At the HSE06 hybrid DFT level, Al₃As₂Ga₂N₃ (C2) shows a mean Ga–neighbor distance (2 nearest neighbors) of 2.023 Å and a mean Al–neighbor distance (2 nearest neighbors) of 1.922 Å.
At the r2SCAN meta-GGA level, BGa₃Mo₃ (Imm2) shows a mean Ga–neighbor distance (2 nearest neighbors) of 2.307 Å.
At the DFT (PBEsol) level, GaY (Cmcm) (remark: doubtful) shows a mean Ga–neighbor distance (2 nearest neighbors) of 2.585 Å.
According to r2SCAN meta-GGA, Al₃C₄GaLu₄ (Cm) (remark: doubtful: two programs disagree under PBEsol) has a mean Ga–neighbor distance (2 nearest neighbors) of 2.108 Å.